Formula & Symmetry & Case & Theory & Result \\
\hline
NbSiAs & P4/nmm, tetragonal & - & AM05 & formation enthalpy -0.69 eV/atom \\
Sr2RuSnO6 & I4/m, tetragonal & - & DFT-PBE & electronic DOS in a window of about ±0.4 eV centered on the Fermi energy 0.351 states/eV per atom; spin polarization near EF -87.10 %; largest on-site spin moment 1.402 μ_B \\
PtZnSi & F-43m, cubic & - & DFT-PBEsol & volume per atom 16.2 A^3/atom \\
ordered Ba0.5Sr0.5HfO3 & P4/mmm, tetragonal & +2% (100) biaxial strain, out-of-plane dimension fixed & GLLB-SC & electron band mass 0.58 mₑ \\